| Compound | Space group | Method | min. optical phonon freq. at Γ (imag. as negative) [1/cm] |
|---|---|---|---|
| FrK$_{2}$NbO$_{4}$ | I$\bar{4}$2m | PET-MAD-S 1.6 (machine-learned potential) | 54.02 |
| Sc$_{5}$Al$_{3}$ | I4/mmm | PET-OMat-S (machine-learned potential) | 143.6 |
| La$_{4}$Zn$_{3}$Ga | R$\bar{3}$m | PET-OMat-S (machine-learned potential) | 58.40 |
| Sn$_{2}$HgS$_{3}$ | I4/mmm | DFT (PBEsol) | 35.43 |
| Mn4RhCo3 | I4/mmm | DFT (PBEsol) | 176.7 |
| Co3Cu | P4/mmm | MEAM (force field) | 131.2 |
| TiNi2Al5 | I4/mmm | PET-OMat-S (machine-learned potential) | 159.5 |
| CsNa$_{2}$F$_{3}$ | Immm | SevenNet-l3i5 (machine-learned potential) | 61.43 |
| BaSrCdPBi | Cmc2$_{1}$ | PET-OMat-S (machine-learned potential) | 35.85 |
| Sr$_{3}$Al$_{2}$SnGe | Imm2 | DFT (PBEsol) | 55.91 |
| Hf$_{2}$Ru$_{6}$C | Fm$\bar{3}$m | DFT (PBEsol) | 98.43 |
| Ni4CuAl3 | P4/mmm | PET-OMat-S (machine-learned potential) | 111.7 |